DFT results

Calculations on SiH₃SiH₂* → SiH₃* + SiH₂* on Si-terminated Mo₃Si(110) with 14.8 preadsorbed Si atoms/nm² (in-plane cell area 1.35 nm²) with rev-vdW-DF2 (remark: this method missed its lab check on clean surfaces' barriers; the surface itself rearranges; an adsorbed state may be short-lived; the layer has a lower arrangement that the search missed) yield a reverse activation barrier from the separately adsorbed products of 1.49 eV. With BEEF-vdW on rescaled rev-vdW-DF2 geometries, we obtain for subsurface interstitial N under the Si-terminated NbSi2(10-12) surface (1.0 N atoms/nm², most stable site 2.15 to 4.3 Å deep) (remark: the same calculation in rev-vdW-DF2 missed its lab check on pure metals) an incorporation energy of N with μ_N = E(NH₃) − 3/2 E(H₂) (gas-phase molecules, negative when exothermic) of 2.29 eV and an E − E(N on surface) of 2.57 eV. Calculations on a Mg_Ga-Sn_Ga pair in monoclinic gallium sesquioxide (most favourable atomic arrangement for each defect charge) with HSEsol (remark: not checked against measurements) yield a lowest eigenvalue of the elastic dipole tensor in charge state 0 (positive for lattice expansion) of 9.1 eV, an intermediate eigenvalue of the elastic dipole tensor in charge state 0 (positive for lattice expansion) of 10.5 eV and an elastic dipole tensor, max. principal value (q = 0, > 0 for expansion) of 11.4 eV. With BEEF-vdW on rescaled rev-vdW-DF2 geometries, we obtain for subsurface interstitial O under the Rh(100) surface (the most weakly bound atom of an adsorbed layer of 5.2 O atoms/nm² (3 per cell), with the others left on the surface, most stable site up to 2.15 Å deep) (remark: the same calculation in rev-vdW-DF2 missed its lab check on pure metals) an E − E(O on surface) of 1.29 eV. Calculations on an In atom (with a share of the trapped electrons; neighbours O at 2.09, 2.13, 2.27 and 2.29 Å; nearest metal In at 2.82 Å; 2.5 Å from the defect) at interstitial H (charge -1; as a hydroxyl; nearest metals In at 2.5 Å, In at 2.6 Å, In at 2.8 Å, In at 2.9 Å and In at 3.3 Å) in In₂O₃ in the amorphous state with DFT-r2SCAN (remark: a learned potential made the glass; it may ionize in a larger cell; metals trap two of the electrons, and in HSE06 such forms are almost never as stable as charge +1) yield an increase in s-electron count within the atomic sphere relative to the same atom without the defect of 0.10. With PBEsol ΔSCF on r2SCAN+rVV10 geometries, we obtain for an N atom (in C6H18HfN3; bonded to 2 C and Hf, and to Pt of the surface) of the adsorbed product of the step Hf(NMe2)4 → Hf(NMe2)3* + NMe2* on clean Pt(111) (θ = 0.94 nm⁻²) (remark: not checked against measurements; the program warned about the relaxation's electronic state; the product may have lower forms) a N 1s core-level shift relative to N bonded to 2 C and Hf in gas-phase Hf(NMe2)4 (adsorbate-free surface's work function added) of 1.21 eV. Calculations on interstitial O near the interface of amorphous HfO2 on amorphous InGaZn4O7 (0.1 Å into the amorphous HfO2 from interface 2, bonded to 1 O at charge +2, bonded to 2 Hf + 1 In at charge -2) with HISS (remark: one site in one model; the defect moves or rebonds away from this site; not converged with the cell's size; the same calculation in HSE06 missed its lab check) yield a (0/-2) charge transition level above the a-InGaZn₄O₇ VBM of 2.26 eV. With DFT-PBEsol, we obtain for a kink in the A step (close-packed, with a square microfacet) on the (111) surface of Al (space group Fm-3m) (unreconstructed, from the vicinal (9 7 13) surface with kinks 7.1 Å apart and terraces 9.5 Å wide, mean over the Al atoms with 9 neighbours within 3.41 Å) a z − z_bulk (z along the outward normal of the vicinal surface) of 0.01 Å and a mean bond strain with respect to the bulk crystal of -0.4 %. Calculations on the band of the antisymmetric deformation of CH3 bonded to C (mixed with the scissor of CH2 bonded to C and N; 4 modes per cell) at the reacting site after the step O-SiMe3* + SiH2(NEt2)2 → O-SiH2(NEt2)* + SiMe3(NEt2) (earlier: SiMe3(NMe2) binds at O-H and loses NMe2 as HNMe2) on α-cristobalite SiO2(101) with 4.9 single silanols per nm² (1.6 nm² cell) with DFT-PBEsol (remark: such values missed their lab check in r2SCAN+rVV10; the product may have lower forms) yield an intensity-weighted average harmonic wavenumber of 1422 1/cm. With DD-PBE0 on HSE06 geometries, we obtain for a Mg_Al-Mg_Al pair in wurtzite aluminium nitride (space group P6₃mc) (charge 0, spin 1, about Cs symmetry, nucleus: Mg with 4 N at 1.99 to 2.19 Å, part of the defect, 2.19 Å from the atom with the most spin) (remark: the isotropic part lacks core polarization) an isotropic hyperfine constant a(²⁵Mg) of 3.80 MHz and a b(²⁵Mg) = (A∥ − a)/2 of -0.95 MHz. Calculations on migration of Co atoms through the bulk iridium lattice with DFT-r2SCAN (remark: this method missed its lab check) yield an activation energy for diffusion (including any defect formation energy) of 4.07 eV. Calculations on the band of the antisymmetric deformation of CH3 bonded to Si (6 modes per cell) at the reacting site after the step N-H* + SiMe3(NMe2) → N-SiMe3* + HNMe2 on aminated monoclinic HfO₂(001) with 3.8 bridging NH₂ and 3.8 bridging OH per nm² (in-plane cell area of 1.1 nm²) with r2SCAN+rVV10 (remark: such values missed their lab check in r2SCAN+rVV10; the product may have lower forms) yield a lower end of the band's harmonic frequency range of 1431 1/cm and a position of the band's highest-lying mode in the harmonic approximation of 1462 1/cm. Calculations on palladium diffusion by exchange with a vacancy in columbium carbide (space group Fm3̄m) (on the Nb sublattice, in a pair with one Nb vacancy) with optB86b-vdW on r2SCAN geometries (remark: the same calculation in r2SCAN missed its lab check) yield a Q at fixed vacancy concentration of 4.01 eV. Calculations on the band of the symmetric Si-C stretch of CH3 bonded to Si (one mode per cell) at the reacting site after the step O-H* + SiMe3(NMe2) → O-SiMe3* + HNMe2 on hydroxylated alpha-Al₂O₃ (11̄02) carrying 4.1 × 10¹⁴ terminal and 4.1 × 10¹⁴ bridging OH per cm² (in-plane cell area of 1.2 nm²) with rev-vdW-DF2 (remark: such values missed their lab check in r2SCAN+rVV10; the product may have lower forms) yield a harmonic vibrational wavenumber ν̃ of 615 1/cm. With rev-vdW-DF2, we obtain for IrCl(CO)₃* → Ir(CO)₃* + Cl* on Ir-precovered Al/Ir-terminated IrAl(110) (15.6 Ir/nm²) (in-plane cell area 1.02 nm²) (remark: this method missed its lab check on clean surfaces' barriers; it may split as it lands) an activation energy (Ea) relative to the adsorbed reactant state of 0.14 eV. Calculations on the reaction Ni* + 2 HCl(g) + PMe3(g) → NiCl2(PMe3)(g) + H2(g) at the added Ni atom (originally bonded to 3 Ni) on Ni(111) carrying one adatom (surface area of 1.30 nm² per cell) with rev-vdW-DF2//r2SCAN+rVV10 (remark: not checked against measurements; a structure isn't fully relaxed; another spin state is close in energy) yield an overall energy of reaction per atom etched of -1.65 eV.